When HfTiN2O [Cm] (shear strain of +2.25% between the [100] and [010] directions) is calculated with GGA-PBE (remark: doubtful: the cells may differ in a second way, such as a distortion that only some of them made, so their differences needn't come from the stated change), the computed band gap is 1.64 eV.